First-principles data

[PBEsol+D3] magnesium aluminate spinel, -0.5% biaxial strain in the (001) plane: computed E_gap = 5.24 eV